Calculated properties

formula  space group  functional  result
orthorhombic LuAlO3  Pnma, No. 62  hybrid DFT (HSE06)  calculated least direct gap 7.84 eV
tetragonal Al2BiP  P-4m2, No. 115  DFT (r2SCAN)  shear modulus 36 GPa; Young's modulus 91 GPa
triclinic TaPd15Se32  P1, No. 1  DFT (r2SCAN)  density 7.05 g/cm³; energy above competing phases 37 meV/atom; cohesive energy 3.47 eV/atom; states at Fermi level 0.40 per eV per atom
(105)-oriented tetragonal Hg2SiS4 surface  I-4, No. 82  r2SCAN+rVV10  surface energy 0.50 J/m²